Simulation summary

Crystal; Symmetry; System; Functional; Remark; Highest power factor over relaxation time (300 K) [×10¹⁰ W/(m K² s)]; Highest power factor over relaxation time (600 K) [×10¹⁰ W/(m K² s)]; Highest power factor over relaxation time (900 K) [×10¹⁰ W/(m K² s)]
Au2O(SeO3)2; Pba2; hole transport; r²SCAN+SOC; "The undoped crystal's own electrons and holes change the coefficient by 10 μV/K or more up to 10¹⁸ per cm³ at 900 K, and the second set's often at heavier doping and lower temperature too. Those values hang on the gap, and on giving electrons and holes the same relaxation time. r2SCAN usually makes a gap too narrow. HSE06 gives these bands a gap of 3.03 eV; The holes are so heavy that they may hop rather than move in bands, which the calculation assumes"; 3.7; 2.3; 1.7